First-principles data

* Mg3Au4In7 (C2/m): r²SCAN per-atom electron population of the occupied Au(5d) states 9.7, E_F-referenced center of mass of the occupied Au 5d partial DOS -5.09 eV, per-atom electron population of the occupied In(5s) states 1.3, E_F-referenced center of mass of the occupied In 5s partial DOS -5.23 eV, per-atom electron population of the occupied In(5p) states 2.2, E_F-referenced center of mass of the occupied In 5p partial DOS -3.54 eV
* InGa2 (I4/mmm): r²SCAN per-atom electron population of the occupied Ga(4p) states 1.8, E_F-referenced center of mass of the occupied Ga 4p partial DOS -4.10 eV
* C18H14BrNO (P21): r2SCAN+rVV10 per-atom electron population of the occupied C(2p) states 2.8, barycentre of the filled part of the C 2p band referenced to the valence band edge E_v -5.30 eV, per-atom electron population of the occupied H(1s) states 0.7, barycentre of the filled part of the H 1s band referenced to the valence band edge E_v -6.21 eV, per-atom electron population of the occupied O(2p) states 4.6, barycentre of the filled part of the O 2p band referenced to the valence band edge E_v -5.13 eV
* ordered YIn0.8Ga0.2 (P4/mmm): r²SCAN per-atom electron population of the occupied Y(4d) states 2.1, E_F-referenced center of mass of the occupied Y 4d partial DOS -2.09 eV, per-atom electron population of the occupied In(5s) states 1.2, E_F-referenced center of mass of the occupied In 5s partial DOS -5.94 eV, per-atom electron population of the occupied In(5p) states 2.2, E_F-referenced center of mass of the occupied In 5p partial DOS -2.27 eV
* Sr2Pd3CuGe4 (P-4m2): r²SCAN per-atom electron population of the occupied Pd(4d) states 9.3, E_F-referenced center of mass of the occupied Pd 4d partial DOS -3.47 eV, per-atom electron population of the occupied Cu(3d) states 9.7, E_F-referenced center of mass of the occupied Cu 3d partial DOS -3.14 eV, per-atom electron population of the occupied Ge(4s) states 1.5, E_F-referenced center of mass of the occupied Ge 4s partial DOS -8.75 eV
* BaPd4Ga8 (I4/mmm): r²SCAN per-atom electron population of the occupied Ga(4p) states 2.1, E_F-referenced center of mass of the occupied Ga 4p partial DOS -3.83 eV
* Zr5Fe2 (C2/c): r²SCAN per-atom electron population of the occupied Zr(4d) states 3.1, E_F-referenced center of mass of the occupied Zr 4d partial DOS -1.79 eV, per-atom electron population of the occupied Fe(3d) states 6.9, E_F-referenced center of mass of the occupied Fe 3d partial DOS -1.86 eV
* PaNbMoO6 (P-31c): r2SCAN+U per-atom electron population of the occupied Pa(6d) states 1.5, barycentre of the filled part of the Pa 6d band referenced to the valence band edge E_v -6.18 eV, per-atom electron population of the occupied Pa(5f) states 1.6, barycentre of the filled part of the Pa 5f band referenced to the valence band edge E_v -4.16 eV, per-atom electron population of the occupied Nb(4d) states 2.7, barycentre of the filled part of the Nb 4d band referenced to the valence band edge E_v -5.27 eV
* K4TlF5 (Immm): r²SCAN per-atom electron population of the occupied F(2p) states 5.8, barycentre of the filled part of the F 2p band referenced to the valence band edge E_v -2.43 eV
* YAu4Ga (P2/m): r²SCAN per-atom electron population of the occupied Ga(4p) states 2.2, E_F-referenced center of mass of the occupied Ga 4p partial DOS -4.30 eV
* Sc4RhAgGa2 (R-3m): r²SCAN per-atom electron population of the occupied Sc(3d) states 1.8, E_F-referenced center of mass of the occupied Sc 3d partial DOS -2.00 eV, per-atom electron population of the occupied Rh(4d) states 8.4, E_F-referenced center of mass of the occupied Rh 4d partial DOS -2.73 eV, per-atom electron population of the occupied Ag(4d) states 9.7, E_F-referenced center of mass of the occupied Ag 4d partial DOS -5.35 eV
* Na9Sn4 (P63/mmc): r²SCAN per-atom electron population of the occupied Sn(5s) states 1.6, E_F-referenced center of mass of the occupied Sn 5s partial DOS -6.95 eV, per-atom electron population of the occupied Sn(5p) states 3.5, E_F-referenced center of mass of the occupied Sn 5p partial DOS -1.59 eV
* NbP2 (C2/m): r²SCAN per-atom electron population of the occupied Nb(4d) states 4.3, E_F-referenced center of mass of the occupied Nb 4d partial DOS -2.96 eV, per-atom electron population of the occupied P(3p) states 3.5, E_F-referenced center of mass of the occupied P 3p partial DOS -3.40 eV
* Rb3CaCe2Se6 (C2/m): r2SCAN+rVV10 per-atom electron population of the occupied Rb(4p) states 6.0, E_F-referenced center of mass of the occupied Rb 4p partial DOS -11.03 eV, per-atom electron population of the occupied Ce(5d) states 2.0, per-atom electron population of the occupied Ce(4f) states 1.1, E_F-referenced center of mass of the occupied Ce 4f partial DOS -0.70 eV, per-atom electron population of the occupied Se(4p) states 4.9
* AcMg3P3 (R-3): r2SCAN+rVV10 per-atom electron population of the occupied Ac(6d) states 2.0, per-atom electron population of the occupied Ac(5f) states 0.5, barycentre of the filled part of the Ac 5f band referenced to the valence band edge E_v -2.26 eV, per-atom electron population of the occupied P(3p) states 4.6, barycentre of the filled part of the P 3p band referenced to the valence band edge E_v -1.56 eV
* TlBi3O4Br2 (Amm2): r²SCAN per-atom electron population of the occupied Bi(6p) states 1.4, barycentre of the filled part of the Bi 6p band referenced to the valence band edge E_v -3.75 eV, per-atom electron population of the occupied O(2p) states 5.0, barycentre of the filled part of the O 2p band referenced to the valence band edge E_v -3.00 eV, per-atom electron population of the occupied Br(4p) states 5.5, barycentre of the filled part of the Br 4p band referenced to the valence band edge E_v -1.84 eV
* CuAg4In (P4/mmm): r²SCAN per-atom electron population of the occupied In(5p) states 2.4, E_F-referenced center of mass of the occupied In 5p partial DOS -3.62 eV
* LaTiAs (P4/nmm): r²SCAN per-atom electron population of the occupied As(4s) states 1.5, E_F-referenced center of mass of the occupied As 4s partial DOS -11.18 eV, per-atom electron population of the occupied As(4p) states 3.8, E_F-referenced center of mass of the occupied As 4p partial DOS -3.35 eV
* Li2PbCeSe4 (P2/m): r²SCAN per-atom electron population of the occupied Pb(6s) states 1.9, barycentre of the filled part of the Pb 6s band referenced to the valence band edge E_v -6.86 eV, per-atom electron population of the occupied Pb(6p) states 1.6, per-atom electron population of the occupied Ce(5d) states 2.1, per-atom electron population of the occupied Ce(4f) states 1.0, barycentre of the filled part of the Ce 4f band referenced to the valence band edge E_v -1.24 eV
* CeNi(BO3)2 (R-3): r2SCAN+U per-atom electron population of the occupied B(2p) states 1.0, barycentre of the filled part of the B 2p band referenced to the valence band edge E_v -4.59 eV, per-atom electron population of the occupied O(2p) states 4.9, barycentre of the filled part of the O 2p band referenced to the valence band edge E_v -2.96 eV
* Au7GaSn2Sb2 (I4/mmm): r²SCAN per-atom electron population of the occupied Au(5d) states 9.6, E_F-referenced center of mass of the occupied Au 5d partial DOS -4.92 eV, per-atom electron population of the occupied Ga(4s) states 1.5, E_F-referenced center of mass of the occupied Ga 4s partial DOS -6.22 eV, per-atom electron population of the occupied Ga(4p) states 2.4, E_F-referenced center of mass of the occupied Ga 4p partial DOS -4.27 eV
* K3TlCr2O8 (P-3m1): r²SCAN per-atom electron population of the occupied K(3p) states 6.0, barycentre of the filled part of the K 3p band referenced to the valence band edge E_v -11.97 eV, per-atom electron population of the occupied Tl(6s) states 1.8, barycentre of the filled part of the Tl 6s band referenced to the valence band edge E_v -2.63 eV, per-atom electron population of the occupied Tl(6p) states 0.5, barycentre of the filled part of the Tl 6p band referenced to the valence band edge E_v -3.34 eV
* Ba4InO (Cmcm): r2SCAN+rVV10 per-atom electron population of the occupied O(2p) states 5.3, E_F-referenced center of mass of the occupied O 2p partial DOS -4.09 eV
* Mo12NiAl3 (Pmmm): r²SCAN per-atom electron population of the occupied Mo(4d) states 5.3, E_F-referenced center of mass of the occupied Mo 4d partial DOS -2.58 eV, per-atom electron population of the occupied Ni(3d) states 8.7, E_F-referenced center of mass of the occupied Ni 3d partial DOS -2.02 eV, per-atom electron population of the occupied Al(3p) states 2.2, E_F-referenced center of mass of the occupied Al 3p partial DOS -3.19 eV
* BaCuAl (Pnma): r²SCAN per-atom electron population of the occupied Ba(5p) states 5.9, E_F-referenced center of mass of the occupied Ba 5p partial DOS -13.93 eV, per-atom electron population of the occupied Cu(3d) states 9.8, E_F-referenced center of mass of the occupied Cu 3d partial DOS -3.19 eV, per-atom electron population of the occupied Al(3p) states 2.8, E_F-referenced center of mass of the occupied Al 3p partial DOS -2.13 eV
* KHgRhF6 (Imma): r²SCAN per-atom electron population of the occupied K(3p) states 6.0, barycentre of the filled part of the K 3p band referenced to the valence band edge E_v -12.49 eV, per-atom electron population of the occupied Hg(5d) states 9.9, barycentre of the filled part of the Hg 5d band referenced to the valence band edge E_v -5.38 eV, per-atom electron population of the occupied Rh(4d) states 7.0, barycentre of the filled part of the Rh 4d band referenced to the valence band edge E_v -1.99 eV
* HfPd4In3 (I4/mmm): r²SCAN per-atom electron population of the occupied Hf(5d) states 2.8, E_F-referenced center of mass of the occupied Hf 5d partial DOS -3.03 eV, per-atom electron population of the occupied Pd(4d) states 9.3, E_F-referenced center of mass of the occupied Pd 4d partial DOS -3.57 eV, per-atom electron population of the occupied In(5s) states 1.0, E_F-referenced center of mass of the occupied In 5s partial DOS -6.68 eV
* CsIn3O5 (Pnma): r²SCAN per-atom electron population of the occupied O(2p) states 5.0, barycentre of the filled part of the O 2p band referenced to the valence band edge E_v -1.68 eV
* Rb2Pu2O5 (P4/mmm): r2SCAN+U per-atom electron population of the occupied Rb(4p) states 5.9, barycentre of the filled part of the Rb 4p band referenced to the valence band edge E_v -10.69 eV, per-atom electron population of the occupied Pu(6d) states 1.6, barycentre of the filled part of the Pu 6d band referenced to the valence band edge E_v -3.59 eV, per-atom electron population of the occupied Pu(5f) states 4.8, barycentre of the filled part of the Pu 5f band referenced to the valence band edge E_v -1.84 eV
* TaNb6Ga (Pm-3): r²SCAN per-atom electron population of the occupied Ga(4p) states 2.4, E_F-referenced center of mass of the occupied Ga 4p partial DOS -2.42 eV
* Ti4NbFe (C2/m): r²SCAN per-atom electron population of the occupied Ti(3d) states 2.9, E_F-referenced center of mass of the occupied Ti 3d partial DOS -1.51 eV, per-atom electron population of the occupied Nb(4d) states 4.5, E_F-referenced center of mass of the occupied Nb 4d partial DOS -1.83 eV, per-atom electron population of the occupied Fe(3d) states 6.9, E_F-referenced center of mass of the occupied Fe 3d partial DOS -1.93 eV
* Zr3Ti2Zn3 (Immm): r²SCAN per-atom electron population of the occupied Zr(4d) states 3.5, E_F-referenced center of mass of the occupied Zr 4d partial DOS -1.56 eV, per-atom electron population of the occupied Ti(3d) states 2.9, E_F-referenced center of mass of the occupied Ti 3d partial DOS -1.15 eV, per-atom electron population of the occupied Zn(3d) states 9.9, E_F-referenced center of mass of the occupied Zn 3d partial DOS -7.20 eV